With DFT-LDA, we obtain for neutral interstitial B (B(i)) in B6Fe2U (space group Immm, orthorhombic) (27-atom supercell, referenced to the pure elements) (remark: doubtful: it includes the strain energy of another functional's geometry) a formation enthalpy of 3.34 eV.

With SevenNet-l3i5 (machine-learned potential), we obtain for a neutral In vacancy (4-fold site) in In3Ga3S8 (space group Imm2) (28-atom cell, from the pure elements) a formation enthalpy of -0.12 eV.

With PET-OMat-S (machine-learned potential), we obtain for a neutral Kr interstitial defect (Kr(i)) in ordered Zr2Ge0.5Si0.5 (space group P4/mcc, tetragonal) (24-atom supercell, referenced to the pure elements) a formation enthalpy of 6.05 eV.

Calculations on neutral antisite Rh on the Sc sublattice (Rh(Sc)) (14-fold site) in RhSc6Te2 (space group P31m, trigonal) (27-atom supercell, referenced to the pure elements) with HSE06 hybrid DFT (remark: doubtful: it includes the strain energy of another functional's geometry) yield a formation enthalpy of -0.33 eV.

Calculations on a neutral Sb-on-Te antisite (site 1 of 5) in a sheet of Bi2Sb2STe5 (20-atom cell, from the pure elements) with r2SCAN+D3(BJ) (remark: doubtful: it includes the strain energy of another functional's geometry) yield a formation enthalpy of 1.17 eV.

With DFT-LDA, we obtain for a neutral H interstitial in Y3GeTe2 (space group P-3m1) (24-atom cell, from the pure elements) (remark: doubtful: it includes the strain energy of another functional's geometry) a formation enthalpy of -0.27 eV.

With r2SCAN meta-GGA, we obtain for a neutral Ru vacancy (V(Ru)) (site 1 of 2) in BiO6Ru2Sc (space group R3, rhombohedral) (30-atom supercell, referenced to the pure elements) a formation enthalpy of -0.51 eV.

With HSE06 hybrid DFT, we obtain for a neutral Al vacancy (V(Al)) in Al12Ru (space group Im-3, cubic) (26-atom supercell, Al-rich conditions) (remark: doubtful: it includes the strain energy of another functional's geometry) a formation enthalpy of 1.00 eV.

With r2SCAN meta-GGA, we obtain for a neutral Mo vacancy (site 1 of 2) in Cr3WMo2C6 (space group P3m1) (48-atom cell, from the pure elements) a formation enthalpy of 5.61 eV.

Calculations on a neutral As interstitial in Ga2PAs (space group P1) (32-atom cell, from the pure elements) with HSE06 hybrid DFT (remark: doubtful: it includes the strain energy of another functional's geometry) yield a formation enthalpy of 4.18 eV.

With mBEEF, we obtain for neutral antisite Fe on the Cr sublattice (Fe(Cr)) in CCrFe2Sn (space group P4/mmm, tetragonal) (30-atom supercell, referenced to the pure elements) (remark: doubtful: it includes the strain energy of another functional's geometry) a formation enthalpy of 0.03 eV.

With SevenNet-l3i5 (machine-learned potential), we obtain for a neutral Pt vacancy (V(Pt)) (next to 2 Ir and 10 Pt) in IrPt7 (space group Fm-3m, cubic) (32-atom supercell, Ir-rich conditions) a formation enthalpy of 0.83 eV.

Calculations on neutral interstitial Sn (Sn(i)) in ordered Sn0.25Ge0.75 (space group R3m, rhombohedral) (32-atom supercell, Ge-rich conditions) with r2SCAN+rVV10 yield a formation enthalpy of 2.76 eV.

With r2SCAN+SOC, we obtain for neutral interstitial Ti (Ti(i)) in ordered Sc7Hf0.5Ti0.5 (space group Amm2, orthorhombic) (32-atom supercell, referenced to the pure elements) (remark: doubtful: it includes the strain energy of another functional's geometry) a formation enthalpy of 0.97 eV.

Calculations on a neutral Sb vacancy (V(Sb)) in La6SbSn (space group P4/mmm, tetragonal) (32-atom supercell, referenced to the pure elements) with r2SCAN meta-GGA yield a formation enthalpy of 4.36 eV.

With HSE06 hybrid DFT, we obtain for a neutral Ir vacancy (V(Ir)) (next to 12 Ir) in Ir3Ni (space group P-6m2, hexagonal) (36-atom supercell, Ir-rich conditions) (remark: doubtful: it includes the strain energy of another functional's geometry) a formation enthalpy of 1.11 eV.

Calculations on neutral antisite Ni on the Sn sublattice (Ni(Sn)) in NiPdSnZr (space group F-43m, cubic) (32-atom supercell, referenced to the pure elements) with DFT (PBEsol) yield a formation enthalpy of 1.30 eV.

With r2SCAN+D3(BJ), we obtain for a neutral H interstitial defect (H(i)) in Se10Sn4Ti (space group P-3m1, trigonal) (45-atom supercell, referenced to the pure elements) a formation enthalpy of 0.84 eV.

With r2SCAN meta-GGA, we obtain for a neutral Cu-on-Ni antisite in Ni2Cu13 (space group P-1) (30-atom cell, Cu-rich) a formation enthalpy of -0.01 eV.

With HSE06 hybrid DFT, we obtain for neutral interstitial Te (Te(i)) in Mo3S6Te2W (space group Pm, monoclinic) (24-atom supercell, referenced to the pure elements) (remark: doubtful: it includes the strain energy of another functional's geometry) a formation enthalpy of 3.06 eV.

Calculations on a neutral Mg interstitial in Ba2Mg3Al (space group R-3m) (24-atom cell, from the pure elements) with DFT (PBEsol) yield a formation enthalpy of 1.07 eV.

With r2SCAN meta-GGA, we obtain for a neutral Ni vacancy (V(Ni)) (site 5 of 8) in FeNi12Pd2Pt (space group Pmm2, orthorhombic) (32-atom supercell, referenced to the pure elements) a formation enthalpy of 0.99 eV.

With r2SCAN meta-GGA, we obtain for neutral antisite In on the Mg sublattice (In(Mg)) in In4Mg4Sn (space group I4/mmm, tetragonal) (27-atom supercell, referenced to the pure elements) a formation enthalpy of 0.25 eV.

Calculations on a neutral Ca vacancy (V(Ca)) in Ca3CoIn3Sn2 (space group P-62m, hexagonal) (27-atom supercell, referenced to the pure elements) with PET-OMAD-S (machine-learned potential) yield a formation enthalpy of 1.70 eV.